First-principles data

Li2IrBr6 (P-31m, #162)
functional: SCAN+rVV10
density of states within about 0.4 eV of the Fermi level: 0.568 states/eV per atom
spin polarisation near the Fermi level: -25.14 %
largest spin moment on one atom: 0.459 μB

(110)-oriented ordered W1.5Mo0.5Cr surface (P4/mmm, #123), 6.5 Å thin film
functional: LDA
work function: 5.07 eV

Mg2CdZnO4 (I-42m)
functional: vdW-DF2
hole mass (harmonic mean over directions): 0.768 m_e

Y3RhPd2Sn3 (P31m, #157), Bi_Sn, 1/9 substitution
functional: HSE06
remark: doubtful: the cell isn't fully relaxed
substitution energy: 0.42 eV